DFT results

With r2SCAN, we obtain for SrCa2Rh (Cmcm) a Fermi-level DOS projected onto Sr 4d orbitals (per eV per Sr atom) of 0.63, a Fermi-level DOS projected onto Ca 3d orbitals (per eV per Ca atom) of 0.36 and a Fermi-level DOS projected onto Rh 4d orbitals (per eV per Rh atom) of 0.29.